Sr2Au5Si3 (Ibam) by r²SCAN => formation energy -0.54 eV/atom
Ca3W3N5 (P-1) by r²SCAN => formation energy -0.74 eV/atom